1. Mn_Si substitutional defect at the (011) twin boundary of MnP-type NiSi, GB solute coverage = 1.51 atoms nm⁻²: r2SCAN meta-GGA (remark: not checked against measurements; the solute's site lies off the boundary plane) segregation energy from the same sort of site in bulk NiSi (negative if bound) (most stable site) 0.13 eV